DFT results

We ran r2SCAN on Pt3Zn [Cmmm] and found that its calculated Eg is 0.00 eV. We ran PBEsol on La2Ge2Se [R-3m] (at 4 GPa) (remark: without LO-TO splitting) and found that its ω_max(Γ) is 223 cm-1. When Ca2Zn2OSe2F2 [I4/mmm] is calculated with r2SCAN (remark: without LO-TO splitting), the ω_max(Γ) is 501 cm-1. We ran LDA on LiZnSBr [P3m1] and found that its elastic modulus C33 is 68.81 GPa, its elastic modulus C44 is 10.43 GPa, its ν_VRH is 0.347, its speed of sound (longitudinal, polycrystalline) is 4.387 km/s, its polycrystalline shear wave velocity is 2.121 km/s and its Debye temperature (elastic) is 258.1 K. We ran HSEsol on RhNi2Sn [P4/mmm] and found that its cell volume per atom is 13.2 A^3/atom. When ordered In0.5Ga0.5VO4 [C2/m] is calculated with r2SCAN, the cell volume per atom is 12.5 A^3/atom. When ordered Cs1.5Li1.5Sb [R-3m] is calculated with r2SCAN+D3(BJ)-ATM, the min. optical phonon freq. at Γ (imag. as negative) is 33.16 cm-1, the average electronic part of the relative permittivity is 5.378 and the static refractive index n(0) averaged over directions is 2.319. We ran r2SCAN on Pd4AuIn [C2/m] (at 3 GPa) and found that its cell volume per atom is 15.8 A^3/atom. When Mn2As [P4/nmm] (+3% uniaxial strain along [100], other dimensions held) is calculated with PBEsol, the total magnetic moment per atom is 1.65 Bohr magnetons per atom. We ran PBEsol on ordered NaAl0.5Ga0.5S2 [I-4] and found that its cell volume per atom is 22.4 A^3/atom. We ran r2SCAN on Sc3RuAl3Sn2 [P-62m] and found that its cell length a is 6.974 Å, its c-axis lattice parameter is 4.184 Å, its mass density is 5.222 g/cc and its mean nearest-neighbor separation is 2.694 Å. We ran r2SCAN+SOC on Sn3SeTeS [C2] (remark: doubtful: the cell and its end members may not have kept one structure) and found that its E_mix (ref. Sn3SeTe2 and Sn3SeS2, both Immm) is 17.3 meV per atom. We ran N12 on AuSn [P-6m2] (on the lattice of AuAl) (remark: without LO-TO splitting) and found that its ω_max(Γ) is 205 cm-1. When ordered Ga0.5Al0.5As [P3m1] (+0.5% biaxial strain in the (0001) plane) is calculated with PBEsol on HSE06 bands + SOC, the spherically averaged electron mobility μn (300 K) is 3718 cm² V⁻¹ s⁻¹, the directionally averaged electron mobility in the plane of the applied strain at T = 300 K is 4295 cm² V⁻¹ s⁻¹, the mobility of electrons along the normal to the strained plane at T = 300 K is 2565 cm² V⁻¹ s⁻¹, the p-type carrier mobility at 300 K (orientational average) is 349.6 cm² V⁻¹ s⁻¹ and the hole mobility at 300 K averaged over directions in the strained plane is 434.8 cm² V⁻¹ s⁻¹. When cubic perovskite SrSiO3 (-1.5% uniaxial strain along [110]) is calculated with r2SCAN, the mass density is 5.583 g/cc, the mean nearest-neighbor separation is 1.969 Å, the smallest first-neighbour distance of strontium is 2.551 Å, the d_max from Sr to its first coordination shell is 2.589 Å and the average transverse strain is 0.312 %. In experiments on unstrained SrSiO3 (hexagonal SrSiO3), the density is 3.65 g/cm³ (single crystal). We ran PBEsol on SrLa2S2F4 [I4/mmm] (+1% biaxial strain in the (001) plane) and found that its cell volume per atom is 17.7 A^3/atom.